DFT results

According to PBEsol, at 300 K with vibrations, Heusler Ni2HfAl has an atomic volume at 300 K with phonon contributions (PBEsol) of 13.80 Å³ per atom.

At the PBEsol, at 300 K with vibrations level, L12 ScAl3 (Pm-3m) shows an atomic volume at 300 K with phonon contributions (PBEsol) of 17.12 Å³ per atom.